Calculated properties

At the LAK on r2SCAN geometries level, an In atom (with a share of the trapped electrons; neighbours O at 2.21, 2.31 and 2.37 Å; nearest metal In at 3.52 Å; 2.91 Å from the defect) at interstitial H (charge -1; as a hydroxyl; nearest metals Ga at 2.4 Å, Zn at 2.7 Å, In at 2.7 Å, In at 2.9 Å and Ga at 2.9 Å) in low-density a-InGaZnO4 model with ρ = 4.75 g·cm⁻³ (remark: such values missed their lab check, which had only other elements; a learned potential made the glass; it may ionize in a larger cell; metals trap two of the electrons, and in HSE06 such forms are almost never as stable as charge +1; the sign means little, as η is near 1) shows a ¹¹⁵In quadrupolar coupling constant C_Q of -184 MHz and an EFG asymmetry parameter η of 0.99.